Computed values

1. aqueous BF2-OSi(OH)3, before any attack on the bond shown by the dash: B3LYP-D4/C-PCM B(central)–O(leaving) bond length 1.337 Å
2. gas-phase dissociative electron attachment e⁻ + BHMe2 → BMe2 + H⁻: B2GP-PLYP-D3(BJ)//ωB97X-D3(BJ) (remark: not checked against measurements) thermochemical onset at 0 K 3.83 eV
3. gas-phase Cl/N(CH3)2 exchange between TaCl5 and Al(N(CH3)2)3 yielding Ta(N(CH3)2)Cl4 and Al(N(CH3)2)2Cl: transition-state theory with Eckart tunneling on ωB97M-V//ωB97X-D3(BJ) (remark: not checked against measurements; in ωB97M-V at 300 °C it's limited by collisions, so only an upper bound; a lower saddle may exist; overstated, as the saddle lies below the reactants; the pair may be trapped as a complex) base-10 logarithm of the high-pressure-limit probability of reaction per collision at 100 °C 0.0, base-10 logarithm of the high-pressure-limit probability of reaction per collision at 200 °C 0.0, base-10 logarithm of the high-pressure-limit probability of reaction per collision at 300 °C -0.2, base-10 logarithm of the high-pressure-limit probability of reaction per collision at 400 °C -0.8
4. SiH3F adsorbate on Mo3Si(110), Si-terminated: detailed balance with unit sticking on rev-vdW-DF2 (remark: this method missed its lab check on binding energies) lg(k_des/s⁻¹) at T = 200 °C 0.8, lg(k_des/s⁻¹) at T = 300 °C 3.6, lg(k_des/s⁻¹) at T = 400 °C 5.5
5. first intermediate in the aqueous cleavage of the Sn-O bond of Sn(OH)3-OSn(OH)3 (a cluster model of SnO2) by NH2OH (by its O), 3 further explicit waters, etchant at 1 mol/L, a path on which the metal first binds the new group; at this point: with the bond whole and a new group other than water on the metal: B3LYP-D4/C-PCM Sn(central)–O(leaving) bond length 2.136 Å
6. non-crystalline In–Ga–Zn oxide with [In]:[Ga]:[Zn] = 2:1:3, O atom (bonded to 1 In, 1 Ga and 1 Zn at 1.83 to 2.08 Å), defect-free, quenched sample 1: LAK on r2SCAN geometries (remark: such values missed their lab check; a learned potential made the glass) ¹⁷O quadrupolar coupling constant C_Q 4.85 MHz
7. InGaZnO4 (amorphous, quench rate = 270 K/ps), O atom (neighbours Ga at 1.86 Å (which has 4 O), Zn at 1.95 Å (4 O), In at 2.09 Å (4 O)), defect-free, quenched sample 2, 1 eV broadening, energy scale calibrated to ZnO's measured peak: r2SCAN with half a core hole (remark: such values missed their lab check; a learned potential made the glass) X-ray absorption onset E_onset at the O K edge (0.25 Mb criterion) 532.25 eV, centre of gravity of the oxygen K-edge X-ray absorption spectrum over 528–548 eV 538.70 eV, energy of the sole O K-edge XANES peak 535.1 eV
8. a-GaZnO (Ga:Zn = 1:2), Ga atom (bonded to 5 O at 1.87 to 2.08 Å), defect-free, quenched sample 1: HSE06 on r2SCAN geometries (remark: such values missed their lab check; a learned potential made the glass) ⁷¹Ga C_Q -11.2 MHz
9. reaction Ru(EtCp)(dmpd)* + O* → Ru(cyclo[C(CHCH3)CHCHCHCH])(dmpd)* + OH* on Ru(0001), dmpd: 2,4-dimethylpentadienyl: harmonic transition-state theory on RPBE//rev-vdW-DF2 (remark: no saddle, and the path may rise further) log10 kb (s⁻¹ per site, unit coverages) at 300 °C -2.4
10. methylated amorphous SiO2 (a model of SiOCH), with 2.8 Si-CH3 and 1.4 OH per nm², carrying the product of O-H* + Ru(EtCp)2 → O-Ru(EtCp)* + EtCpH, reaction Ru(EtCp)* + H2 → RuH* + EtCpH, 1.45 nm² cell, gas at 10 Pa: transition-state theory on r2SCAN+rVV10 (remark: not checked against measurements; a lower path may exist; a spin crossing wasn't calculated; one patch of a glass that a learned potential made; the precursor's own reaction is doubtful; the slab may have a lower form) kB T² d ln k/dT for the reaction from the adsorbed state at 250 °C 1.80 eV, log10 of the pre-exponential factor for the reaction from the adsorbed state in s⁻¹ at 250 °C 13.3, base-10 logarithm of the unimolecular rate constant from the adsorbed state in s⁻¹ at 250 °C -4.0, log10 of the one-way (forward) rate per site in s⁻¹ at 250 °C, with no reverse reaction -10.1
11. gaseous Cu(acac)(SMe2), name: (acetylacetonato)(dimethyl sulfide)copper: ωB97M-V//ωB97X-D3(BJ) (remark: not checked against measurements; the double hybrid and the other functionals disagree) vertical IP 7.27 eV, IP_ad 6.71 eV
12. MoC (P-6m2), aluminum diffusing by the vacancy mechanism, on Mo's site, paired with a vacancy of Mo, rich limits set by the pure elements or spontaneous vacancies, ignoring other compounds: PBEsol on r2SCAN geometries (remark: the same calculation in r2SCAN missed its lab check; diffusion in real samples may be far faster) Ea for diffusion, equilibrium cv, Mo-rich 8.64 eV, Ea for diffusion, equilibrium cv, C-rich 8.19 eV
13. dissociation of adsorbed SiHN(CH3)2 to adsorbed N(CH3)2 and SiH on Si-terminated HfSi(210) (lattice constants b < c < a): r2SCAN+rVV10//rev-vdW-DF2 (remark: the same calculation in rev-vdW-DF2 missed its lab check) forward activation barrier from the adsorbed reactant 1.11 eV
14. solution-phase reaction Si(NH2)(OSiH3)3 + H2O → Si(OH)(NH2)(OSiH3)2 + SiH3(OH) (solvent: water), undissociated molecules at 1 mol/L in pure water, no explicit solvent: ωB97M-V/SMD//B3LYP-D4 (remark: checked against only a few measurements) reaction free energy at 25 °C 5.1 kJ/mol, reaction energy (electronic, no ZPE or thermal corrections) 19.2 kJ/mol
15. pristine (0001) facet of β-phase Si3N4, Cl atom (bonded to Si) of intact adsorbed SiCl4, coverage 0.67 per nm²: HSE06 ΔSCF on r2SCAN+rVV10 geometries (remark: its lab check passed, but had no case like this; the surface is metastable, as it has a lower form; at best metastable, as a reacted form is lower; less sure, as electrons probably drifted into a level that the hole pulls down) Cl 2p3/2 XPS binding energy referred to the vacuum level of the surface before adsorption and calibrated to a single measured peak 205.92 eV
16. BaAg2Ge2 (I4/mmm), r2SCAN structure: r²SCAN ballistic conductance per unit area across the (001) plane 0.579 ×10¹⁵ S/m², ballistic conductance per unit area across the (100) plane 0.441 ×10¹⁵ S/m², ballistic conductance per unit area across the (110) plane 0.432 ×10¹⁵ S/m², ballistic conductance per unit area across the (101) plane 0.465 ×10¹⁵ S/m², ballistic conductance per unit area across the (111) plane 0.449 ×10¹⁵ S/m²
17. amorphous In-Ga-Zn oxide (In:Ga:Zn = 1:1:2), O atom (bonded to 1 In, 1 Ga and 2 Zn; 3.10 Å from the defect) at an O vacancy holding one H (charge -1; as H on metal; the missing O was bonded to 1 Ga and 2 Zn; nearest metals Zn at 1.6 Å, Zn at 1.9 Å, Ga at 2.0 Å, Zn at 2.9 Å and Ga at 3.3 Å): LAK on r2SCAN geometries (remark: such values missed their lab check; a learned potential made the glass; it may ionize in a larger cell; metals trap two of the electrons, and in HSE06 such forms are almost never as stable as charge +1) ¹⁷O quadrupolar coupling constant C_Q 3.01 MHz
18. N(CH3)2 adlayer on the Al-terminated γ-TiAl(110) surface, 1.37 nm² cell: rev-vdW-DF2 Φ(θ = 2.9 nm⁻²) 3.27 eV, mean net charge per adsorbate from Bader analysis, coverage 2.9 per nm² -0.95 e, Φ(θ = 3.7 nm⁻²) 3.38 eV, mean net charge per adsorbate from Bader analysis, coverage 3.7 per nm² -0.92 e, Φ(θ = 4.4 nm⁻²) 3.45 eV, mean net charge per adsorbate from Bader analysis, coverage 4.4 per nm² -0.89 e
19. Si–O bond cleavage in Si(OH)2F-OSi(OH)3 (a cluster model of SiO2) by HF together with H3O⁺ in aqueous solution, 3 further explicit waters, etchant at 1 mol/L, its parts already together, associative path: LC-ωPBE-D3(BJ)/SMD//B3LYP-D4 (remark: this method missed its lab check) Gibbs free energy barrier at 25 °C (largest rise from the reactants or any preceding minimum) 44.5 kJ/mol, log10 k (Eyring, per bond, k in s⁻¹, 25 °C, 1 M preassociated etchant) 5.0
20. clean Nb(110) surface, etch step CCl4(g) → CCl (on 4 Nb) + 3 Cl (each on 3 Nb) (CCl4 breaking its C-Cl bond), 1.23 nm² cell: r2SCAN+rVV10 (remark: not checked against measurements; no saddle was found) activation energy referenced to the starting configuration of the path 0.00 eV
21. aqueous cleavage of the Si-Si bond of SiH3-SiH3 (a cluster model of silicon) by water (helped by HF), 3 further explicit waters, etchant at 1 mol/L, direct path with no adduct: LC-ωPBE-D3(BJ)/SMD//B3LYP-D4 (remark: this method missed its lab check; the change with temperature is unreliable) log10 k (Eyring, per bond, k in s⁻¹, 80 °C, 1 M etchant) -10.7
22. gaseous Te(SiMe3)F, name: fluoro(trimethylsilyl)tellurium: binary-encounter-Bethe (BEB) theory on Hartree-Fock orbitals with an ωB97M-V threshold (remark: not checked against measurements) electron-impact total ionization cross section (TICS) at 10 eV 0.551 Å², electron-impact total ionization cross section (TICS) at 12 eV 1.43 Å², electron-impact total ionization cross section (TICS) at 15 eV 3.04 Å², electron-impact total ionization cross section (TICS) at 20 eV 6.84 Å², electron-impact total ionization cross section (TICS) at 30 eV 12.3 Å², electron-impact total ionization cross section (TICS) at 50 eV 16.5 Å²
23. missing oxygen atom in amorphous Ga-Zn oxide with an Ga-to-Zn atomic ratio of 1:5, mean over samples: DD-PBE0 (remark: a learned potential made the glass; not checked against measurements) Ec − E(+2/0), lowest-energy site for each charge state 0.51 eV
24. Hf(CH3)2Cp2 adsorbed on Hf/N-terminated HfN(100): detailed balance with unit sticking on optB88-vdW//rev-vdW-DF2 (remark: the same calculation in rev-vdW-DF2 missed its lab check on binding energies; the program warned about an electronic state) lg(k_des/s⁻¹) at T = 200 °C 4.8, lg(k_des/s⁻¹) at T = 300 °C 7.0, lg(k_des/s⁻¹) at T = 400 °C 8.5